Al/Sc-terminated Al3Sc(111) with adsorbed ScI2 / rev-vdW-DF2 / minimum adsorbate–surface Sc–Al distance 2.74 Å / minimum adsorbate–surface I–Sc distance 3.01 Å / Sc–I bond length in the adsorbate 2.81 Å
low-density amorphous structure of InGaZnO4 at 5.24 grams per cubic centimetre, Zn atom (bonded to 4 O; 2.76 Å from the defect) at an O vacancy (charge +2; the missing O was bonded to 3 In and 1 Zn; nearest metals In at 2.4 Å, In at 2.6 Å, Zn at 2.8 Å, In at 3.2 Å and Zn at 3.3 Å) / LAK on r2SCAN geometries (remark: such values missed their lab check; a learned potential made the glass; includes a lasting rearrangement of the glass) / C_Q(⁶⁷Zn) 27.7 MHz
hydroxylated m-HfO2(-111) with terminal and bridging OH coverages of 2.3 and 2.3 nm⁻², C atom (bonded to H, O and C, and to O of the surface) of intact adsorbed MeCHO, coverage 0.76 per nm² / PBEsol ΔSCF on r2SCAN+rVV10 geometries (remark: not checked against measurements; a bond of the surface opens) / core-level C 1s binding-energy shift (relative to C bonded to H, O and C in gaseous MeCHO) -1.65 eV
O vacancy with 2 of its neighboring O swapped for 2 N, near the a-Al2O3/a-InGaZnO4 interface, 0.4 Å into the amorphous Al2O3 from interface 2 / HISS (remark: one site in one model; includes a wider rearrangement of the stack; an unsure charge correction; a lower structure may be missing; a nearby site is lower; a lower state of another sort isn't counted; not checked against measurements) / reaction energy for passivation with N2 and O2 molecules as sources and sinks of atoms (negative if exothermic), EF at mid-gap of amorphous InGaZnO4 5.79 eV
clean C54-TiSi2(001), Co atom (in C5H5Co; bonded to 5 C, and to 2 Si and 2 Ti of the surface) of reacted CoCp(CO)2 (split into C5H5Co (on Si and Ti), CO (on Ti) and CO (on Si and Ti)), coverage 0.64 per nm² / r2SCAN on r2SCAN+rVV10 geometries (remark: the thin slab distorts; the surface is metastable, as it has a lower form; other products may be lower) / Q_Bader of Co (ground state) -0.38 e / final-state partial charge on Co from Bader analysis, including the charge of the core hole -0.31 e / increase in the adsorbate's Bader electron population with the core hole (an overestimate of the charge transfer) 0.92
Si3N4(0001) (β phase, NH2: 6.0 nm⁻², NH: 6.0 nm⁻²), Hf atom (in Cl2Hf; bonded to 2 Cl, and to 4 N of the surface) of the adsorbed product of the step N-H* + N-HfCl3* → (N)2HfCl2* + HCl (earlier: HfCl4 binds at N-H and loses Cl as HCl), coverage 0.67 per nm² / r2SCAN+rVV10 (remark: the product may have lower forms) / d_min(Hf–Cl) 2.43 Å / longest Hf-Cl bond distance 2.44 Å / shortest adsorbate–surface Hf–N distance 2.05 Å / d_max(Hf–N) to the surface 2.53 Å / z coordinate relative to the highest non-hydrogen atom of the slab without adsorbate 0.5 Å
Si dangling bond (backed by three O) with added F near the interface of SiO2 on Si(001) (model 4), 3.3 Å into the amorphous SiO2 from interface 1 / DFT-r2SCAN (remark: one site in one model; shallow levels aren't counted; a lower structure may be missing) / stable charge state throughout the Si band gap 0.00 e
bare Cu(111), Sb atom (bonded to 3 Cl, and to Cu of the surface) of intact adsorbed SbCl3, coverage 1.14 per nm² / r2SCAN on r2SCAN+rVV10 geometries (remark: at best metastable, as a reacted form is lower) / Q_Bader of Sb (ground state) 1.41 e / final-state partial charge on Sb from Bader analysis, including the charge of the core hole 1.17 e / increase in the adsorbate's Bader electron population with the core hole (an overestimate of the charge transfer) 1.08
aluminium (Al) in #225, freestanding 0.42-nm-thick (110)-oriented thin film, 3 atomic layers, 300 K, current along [1-10] / RPBE on rescaled r2SCAN geometries (remark: not checked against measurements) / ballistic electrical conductance per unit width with a rigid -0.2 eV shift of the Fermi level 8.68 G₀/nm / ballistic electrical conductance per unit width with a rigid -0.1 eV shift of the Fermi level 9.14 G₀/nm / ballistic electrical conductance per unit width with a rigid +0.1 eV shift of the Fermi level 9.61 G₀/nm / ballistic electrical conductance per unit width with a rigid +0.2 eV shift of the Fermi level 9.91 G₀/nm
borophosphosilicate glass with three B and two P to 14 Si (modelled as Si28B6P4O75), reaction P-O + H2O → P-OH + H-O of one molecule with one P-O bond, at one 1.56 Å bond picked as typical, with the attacked P bonded to 4 O, and the leaving O to 1 P and 1 Si at an angle of 147° to the bond / rev-vdW-DF2 on r2SCAN+rVV10 geometries (remark: not checked against measurements; the glass is a bond-switching model; other bonds change too) / energy of the pre-reaction complex relative to the gas-phase molecule and the bare glass -0.60 eV
bare W(110) surface, reaction [C2H3O2]* + MoO2Cl2 → Cl* + [C2H3O2]MoO2Cl* at a full inhibitor layer of acetic acid (bound by AcOH → C2H3O2* + ½ H2; 7.4 per nm²), 1.48 nm² cell / optB88-vdW//r2SCAN+rVV10 (remark: not checked against measurements; an unconfirmed saddle) / energy of the transition state with respect to the separated reactants 1.28 eV
diamond cubic Si in Fd-3m, Sn on Si's site next to interstitial Fe, charge +1, spin 3/2, about C2v symmetry, nucleus: Si with 4 Si at 2.35 to 2.36 Å, 4.77 Å from the atom with the most spin, mean of 2 alike / PBEsol on HSE06 geometries (remark: the isotropic part lacks core polarization) / ²⁹Si isotropic hyperfine coupling constant 2.58 MHz / anisotropic part b of the silicon-29 hyperfine interaction (where A∥ = a + 2b) -0.20 MHz
4H-SiC (P63mc) with P on 6.25% of the Si sites (3.0×10²¹ cm⁻³), periodic array of neutral dopants, site beside 4 C (quasi-cubic), at the undoped r2SCAN lattice, site symmetry 3m, no spin-orbit coupling / TASK on r2SCAN geometries (remark: not checked against measurements; another form is close in energy, and other methods may prefer it) / rigid-band Fermi level above the CBM of the pristine host at the same electron density 0.608 eV / density of states at EF with the host bands unperturbed and EF shifted to give the same electron concentration 1.1e+22 per eV per cm³
amorphous SiO2 with a surface Si-CH3 density of 4.1 nm⁻², C atom (in C5H10O2; bonded to 4 C) of reacted tBuCOOH (turned into C6H13O2 (with CH3 from the slab, on Si)), coverage 0.69 per nm² / HSE06 ΔSCF on r2SCAN+rVV10 geometries (remark: its lab check passed, but had no case like this; one small patch, and a learned potential made the glass; other products may be lower) / carbon 1s ionisation energy referred to the adsorbate-free surface's vacuum level after calibration against a single measured line 290.02 eV
bare RuAl(110), Ti atom (bonded to 4 O, and to Ru of the surface) of intact adsorbed Ti(OMe)4, coverage 1.00 per nm² / RPBE ΔSCF on r2SCAN+rVV10 geometries (remark: its lab check passed, but had no case like this; its calibration, in a metal, may not carry over; less sure for a transition metal in a compound) / Ti 2p3/2 BE (vs. EF, one-point calibration to experiment) 455.12 eV
CaBe2Ge2 in #129, r2SCAN structure / PBEsol + Boltzmann transport with a constant mean free path (remark: the same calculation in r2SCAN missed its lab check; so anisotropic that a polycrystal's value can lie far from the mean) / low-field ordinary Hall constant at 295 K for a field applied along the a direction (positive if hole-like) 5.67 ×10⁻¹⁰ m³/C / RH (ordinary, B → 0, B ∥ c, T = 295 K, negative if electron-like) 1.97 ×10⁻¹⁰ m³/C / direction-averaged ordinary low-field Hall coefficient RH at 295 K (negative for electrons) 4.44 ×10⁻¹⁰ m³/C
amorphous indium gallium zinc oxide with an atomic ratio of In:Ga:Zn = 1:1:4, O atom (bonded to 2 In and 2 Zn at 1.96 to 2.20 Å), defect-free, quenched sample 4 / r2SCAN with semicore states (remark: such values missed their lab check; a learned potential made the glass; the sign means little, as η is near 1) / ¹⁷O C_Q -2.42 MHz
gas-phase reaction Ru(iPrCp)2 → Ru(iPrCp) + iPrCp / a collision-limit estimate on r2SCAN-D4//PBE0-D3(BJ) (remark: not checked against measurements) / upper-limit estimate of log10(k∞ / s⁻¹) at T = 200 °C -40.1 / upper-limit estimate of log10(k∞ / s⁻¹) at T = 300 °C -29.1 / upper-limit estimate of log10(k∞ / s⁻¹) at T = 400 °C -21.4
Sr + Hf system (two neutral atoms in free space), lowest electronic state found, classical scattering by the repulsive part of the potential, by centre-of-mass energy / scalar-relativistic r2SCAN (remark: not checked against measurements) / σMT(E = 100 eV) 5.09 Å² / σMT(E = 300 eV) 3.23 Å² / σMT(E = 1000 eV) 1.81 Å² / σMT(E = 3000 eV) 1.01 Å²
isolated neutral Co–Co atom pair, lowest electronic state found, classical scattering by the repulsive part of the potential, by centre-of-mass energy / scalar-relativistic ωB97M-V (remark: not checked against measurements) / σMT(E = 100 eV) 3.05 Å² / σMT(E = 300 eV) 1.91 Å² / σMT(E = 1000 eV) 1.04 Å² / σMT(E = 3000 eV) 0.558 Å²
amorphous Ga-Zn oxide (Ga:Zn = 2:1), O atom (bonded to 3 Ga; 2.92 Å from the defect) at interstitial H (charge -1; as a hydroxyl; nearest metals Ga at 2.4 Å, Ga at 2.4 Å, Ga at 2.5 Å, Ga at 2.5 Å and Ga at 2.6 Å) / LAK on r2SCAN geometries (remark: such values missed their lab check; a learned potential made the glass; metals trap two of the electrons, and in HSE06 such forms are almost never as stable as charge +1) / ¹⁷O C_Q 3.62 MHz
Ta((CH3)3CN)(CH3NCH2)(N(CH3)2)2 adsorbed on Si-terminated TaSi2(10-12) / rev-vdW-DF2 / minimum adsorbate–surface Ta–Si distance 2.87 Å / nearest-neighbour distance from adsorbate Ta to surface Ta 3.21 Å / minimum adsorbate–surface C–Si distance 1.93 Å / minimum adsorbate–surface N–Ta distance 2.30 Å / minimum adsorbate–surface N–Si distance 1.89 Å / maximum Ta-N bond length within the adsorbate 2.38 Å
bare Ru(0001) surface, reaction Ru(C6H6)(chd) → Ru(chd)* + C6H6* (Ru(C6H6)(chd) = (benzene)(1,3-cyclohexadiene)ruthenium) at a full inhibitor layer of acetic acid (bound by AcOH → C2H3O2* + ½ H2; 7.6 per nm²), less one molecule per cell,, 1.57 nm² cell / r2SCAN+rVV10 (remark: not checked against measurements; a structure isn't fully relaxed; a surface atom is drawn up, over an unknown barrier; from a constrained structure, not a true saddle; its electronic state is in doubt) / energy of the transition state with respect to the separated reactants 6.50 eV / reaction barrier from the adsorbed state 7.04 eV / ΔE‡ shift of the TS level by the inhibitor (inhibited − uninhibited, best site on each) 9.60 eV
HfZrO4 in Pc, N on O's site next to Si on Hf's site, an ordered alloy, in its lowest form at each charge / DFT-HSE06 (remark: the supercell may bias an open shell's anisotropy; its two charges lie on unlike sites or axes; not checked against measurements) / Fermi level above EV at which the stable charge state changes between +2 and -1, for a hydrostatic volume change of +1.5% 2.183 eV / thermodynamic transition level ε(+2/-1) relative to the valence band maximum under -2% biaxial strain in the (001) plane 2.259 eV / thermodynamic transition level ε(+2/-1) relative to the valence band maximum under +2% biaxial strain in the (001) plane 2.200 eV / CTL (+2/-1) referenced to the valence band edge at +1% strain, uniaxial loading along [100] 2.235 eV